Simulation summary

When the point defect Al_i⁰ in Sc-Co-Al compound Sc2CoAl8 (P4/mmm, no. 123) (periodic cell with 33 atoms) is calculated with r²SCAN+rVV10, the electronic DOS in a window of about ±0.4 eV centered on the Fermi energy is 0.344 states/eV per atom.

We ran DFT (r2SCAN) on a film with its surfaces parallel to the (001) planes of magnesium ruthenium oxide MgRuO4 (~10 Å thick, indexed on the ordered crystal's axes) and found that its E_vac − E_F is 5.9 eV.

When the (1 0 0) GeO2 surface (Pnma, no. 62) (d_slab = 7.2 Å) is calculated with HSE12, the calculated bandgap energy is 4.6 eV. Experiment gives bulk GeO2 (rutile, P42/mnm) a band gap of 4.68 eV.

We ran hybrid DFT (HSE06) on the potassium hafnium oxide KHfO3 (C2/m, no. 12) and found that its average volume per atom is 14 Å3/atom.

When Ta3NbPd8 (Immm) is calculated with DFT (r2SCAN), the electronic DOS in a window of about ±0.4 eV centered on the Fermi energy is 0.506 states/eV per atom, the Hill shear modulus is 59.26 GPa, the Hill-averaged Young's modulus is 163.2 GPa, the TaPd2–NbPd2 mixing energy (I4/mmm endmembers as reference) is 0.113 meV/atom, the polycrystalline Poisson's ratio ν (Hill average) is 0.377 and the aggregate compressional wave velocity V_P is 4.800 km s⁻¹.

When the (0 0 1) surface of gallium tantalum oxide GaTaO4 (C2/m, no. 12) (d_slab = 12.8 Å) is calculated with DFT (PBEsol), the IP is 7.0 eV.

When the (11-20) surface of cadmium mercury zinc sulfide Cd3HgZnS5 (R3m, no. 160) (d_slab = 6.1 Å) is calculated with PET-MAD-S 1.6 (machine-learned potential), the surface energy σ is 0.4 J m⁻².

We ran PET-MAD-S 1.6 (machine-learned potential) on the Sc-Au compound ScAu3 (Pmmn, no. 59) and found that its average volume per atom is 18 Å3/atom.

When Ga3AlP2NAs (Pm, no. 6) is calculated with PET-OMAD-S (machine-learned potential), the Hill shear modulus is 46.67 GPa, the Hill-averaged Young's modulus is 118.9 GPa, the Ga3AlP3As–Ga3AlN3As mixing energy (Pm endmembers as reference) is 102.5 meV/atom, the polycrystalline Poisson's ratio ν (Hill average) is 0.274, the Vickers hardness predicted by an empirical model is 7.047 GPa and the aggregate compressional wave velocity V_P is 5.832 km s⁻¹.

We ran r²SCAN+rVV10 on the (1 1 0) surface of Cr-Ru-Al compound CrRu5Al4 (P4/mmm, no. 123) (d_slab = 6.3 Å) (remark: doubtful) and found that its E_vac − E_F is 4.9 eV.

We ran DFT (r2SCAN) on the lanthanum aluminum gallium oxide La2AlGaO6 (P21/c, no. 14) and found that its effective mass of electrons is 0.71 m_0.

We ran DFT (r2SCAN) on the gadolinium yttrium scandium oxide Gd3YSc4O12 (Pm, no. 6) and found that its polycrystalline Poisson's ratio ν (Hill average) is 0.286, its aggregate compressional wave velocity V_P is 6.896 km s⁻¹, its v_t (polycrystal) is 3.777 km s⁻¹ and its θ_D^el is 541.0 K.

We ran r²SCAN+D3(BJ) on a sheet of HfZrS2Se2 (Pm) (2 layers) (remark: doubtful) and found that its effective mass of electrons is 0.48 m_0.

We ran hybrid DFT (HSE06) on the (0 1 0) surface of molybdenum rhodium phosphide MoRhP (Pnma, no. 62) (d_slab = 3.9 Å) and found that its electronic DOS in a window of about ±0.2 eV centered on the Fermi energy is 0.787 states/eV per atom.

When a 2D sheet of HfSn2S2Se4 (C2/m, no. 12) (2 ML) is calculated with rVV10, the IP is 6.0 eV.

We ran r²SCAN+rVV10 on the point defect Si_P in Pb3Mn3P2TeO14 (P321, no. 150) (1/4 substitution) (remark: not the ground state) and found that its total spin moment per cell is 29 μB and its largest single-site spin moment (m_max) is 4.251 μB.